rhombohedral LuGaAl2Se6 in No. 160
functional: LDA
formation energy per atom: -0.98 eV per atom

In5N2P2As in R3m
functional: r2SCAN
formation energy per atom: -0.07 eV per atom

Mg2PbZnSe4 in I-42m
functional: r2SCAN
formation energy per atom: -1.02 eV per atom

orthorhombic VNbSiGe in No. 25
functional: AM05
formation energy per atom: -0.34 eV per atom